DFT results

DFT-PBEsol gives Mn5CoPd3Pt (P4mm) a mean atomic volume of 14 Å^3/atom.

MEAM (force field) gives MnFeCo3Ni3 (Cccm) a mean atomic volume of 11 Å^3/atom.

DFT-PBEsol predicts that SnZrO3 (P4mm) (-0.5% uniaxial strain along [110]) has a mean atomic volume of 14 Å^3/atom.

HISS predicts that Ag3In2Sn3 (R-3m) (remark: doubtful: it relaxed to a cell whose proportions differ from the given one's by over 8%) has a mean atomic volume of 23 Å^3/atom.

HISS gives Fe7Ni2 (P-3m1) (+2.4% biaxial strain in the (0001) plane) (remark: doubtful: the cells may be in different spin or electronic states, so their differences needn't come from the stated change) an electronic DOS in a window of about ±0.2 eV centered on the Fermi energy of 0.240 states/eV per atom, an electron spin polarization in an energy window around EF of -18.19 % and a largest on-site spin moment of 3.228 μB.

SevenNet-0 (machine-learned potential) gives Ti5SnSi2 (I4/mcm) a mean atomic volume of 17 Å^3/atom.

r2SCAN-L gives CaMgAuSi2 (I-4m2) (on the lattice of SrMgAuSi2) an electronic DOS in a window of about ±0.2 eV centered on the Fermi energy of 0.222 states/eV per atom.

hybrid DFT (HSE06) predicts that Cd2Be3S5 (I-4m2) has a calculated direct band gap of 3.506 eV and a directional harmonic mean hole mass ⟨1/mh*⟩⁻¹ of 0.496 m_0.

rVV10 gives CBr3F (Pnma) an E_f of -0.5 eV atom⁻¹.

vdW-DF-cx gives RbLiWO4 (P31c) a mean atomic volume of 18 Å^3/atom.

DFT-PBEsol predicts that HfIrGa5 (P4/mmm) has a C33 of 201.0 GPa, a C44 of 50.33 GPa, a Poisson's ratio νH in the Hill approximation of 0.328, an aggregate compressional wave velocity VP of 4.314 km s⁻¹, a shear sound speed (polycrystalline) of 2.182 km s⁻¹ and a Debye temperature from elastic wave velocities of 284.9 K.

DFT-PBEsol predicts that Ti3CoPd2Ge3 (Amm2) (+0.5% biaxial strain in the (001) plane) has a mean atomic volume of 15 Å^3/atom.